DFT results

Q: What does ωB97M-V//ωB97X-D3(BJ) give for the gas-phase dissociative ionization e⁻ + B(CH2tBu)Cl2 → BCl2⁺ + CH2tBu + 2 e⁻ (remark: not checked against measurements)?
A: The thermochemical threshold Eth(0 K) is 11.69 eV.

Q: What does B2GP-PLYP-D3(BJ)//ωB97X-D3(BJ) give for the gas-phase DEA channel CHF=CF + e⁻ → CHFC⁻ + F (parent molecule: 1,2-difluorovinyl radical) (remark: not checked against measurements)?
A: The thermochemical threshold Eth(0 K) is 2.58 eV.

Q: What does CCSD(T)//ωB97X-D3(BJ) give for the gas-phase dissociative electron attachment e⁻ + SbCl2(SMe) → SbCl(SMe)⁻ + Cl (remark: not checked against measurements)?
A: The thermochemical threshold Eth(0 K) is 1.48 eV.

Task: estimate the B2GP-PLYP-D3(BJ)//ωB97X-D3(BJ) result for the gas-phase dissociative electron attachment e⁻ + SiMeI3 → SiI3 + CH3⁻ (remark: not checked against measurements).
Answer: thermochemical threshold Eth(0 K) 3.57 eV

Q: What does r2SCAN-D4//ωB97X-D3(BJ) give for the gas-phase dissociative ionization e⁻ + B(SiMe3)Cl2 → B(SiMe3)Cl + Cl⁺ + 2 e⁻ (remark: not checked against measurements)?
A: The thermochemical threshold Eth(0 K) is 18.02 eV.

Task: estimate the PBE0-D3(BJ)//ωB97X-D3(BJ) result for the electron-induced heterolytic dissociation AlH₃(OH₂) → AlH₃⁻ + H₂O⁺ in the gas phase (remark: not checked against measurements).
Answer: thermochemical threshold Eth(0 K) 12.67 eV

Task: estimate the r2SCAN-D4//ωB97X-D3(BJ) result for the gas-phase dissociative electron attachment e⁻ + ZrCl2(OEt) → ZrCl2⁻ + OEt (remark: not checked against measurements; a structure keeps a stray imaginary mode).
Answer: thermochemical threshold Eth(0 K) 3.76 eV

Q: What does CCSD(T)//ωB97X-D3(BJ) give for the gas-phase ion-pair formation e⁻ + AlCl2(OMe) → AlCl(OMe)⁺ + Cl⁻ + e⁻ (remark: not checked against measurements)?
A: The thermochemical threshold Eth(0 K) is 8.82 eV.

Q: What does r2SCAN-D4//ωB97X-D3(BJ) give for the gas-phase dissociative electron attachment e⁻ + RhCp(chd) → RhCp⁻ + chd (chd: 1,3-cyclohexadiene) (remark: not checked against measurements)?
A: The thermochemical threshold Eth(0 K) is 2.81 eV.

Task: estimate the ωB97M-V//ωB97X-D3(BJ) result for dissociative electron capture by gaseous GeHBr₃ to give GeBr₃ + H⁻ (remark: not checked against measurements).
Answer: thermochemical threshold Eth(0 K) 2.36 eV

Task: estimate the B2GP-PLYP-D3(BJ)//ωB97X-D3(BJ) result for the gas-phase DEA channel Sc(SH)₂ + e⁻ → Sc(SH) + SH⁻ (remark: not checked against measurements; a ground state's spin is unsure).
Answer: thermochemical threshold Eth(0 K) 1.67 eV

Task: estimate the B2GP-PLYP-D3(BJ)//ωB97X-D3(BJ) result for the gas-phase ion-pair formation e⁻ + MnCpF → MnF⁺ + Cp⁻ + e⁻ (remark: not checked against measurements).
Answer: thermochemical threshold Eth(0 K) 9.46 eV